Compound; Space group; Theory; Result
C8H9BrN2O4; P-1; r²SCAN+rVV10 shifted to the HSE06 gap; "long-wavelength index of refraction 1.72; ε_inf 2.96; real part of the complex refractive index at 589 nm 1.75; birefringence Δn at long wavelengths 0.181; optical birefringence at 589 nm 0.202; constringence 27"
K3Cu8S6; C2/m; r²SCAN; "elastic modulus c44 15.7 GPa; elastic modulus c55 13.1 GPa; elastic modulus c66 19.5 GPa; elastic modulus c15 2.7 GPa; elastic modulus c25 4.5 GPa; elastic modulus c35 14.1 GPa"